* cubic Ag1 Hg1 Pd2 (Fm3̄m, cubic): PET-OMat-S (machine-learned potential) cell volume per atom 17.3 Å³ per atom
* hexagonal diantimony trioxide (P6₃mc, hexagonal), 8 GPa: hybrid DFT (HSE06) conduction-band effective mass 0.36 mₑ
* monoclinic Nb1 O5 V1 (Cc, monoclinic): DFT-PBEsol formation enthalpy -2.54 eV/atom
* CuGaSi2O6 (R3), +2% biaxial strain in the (0001) plane: BLYP cell volume per atom 10.0 Å³ per atom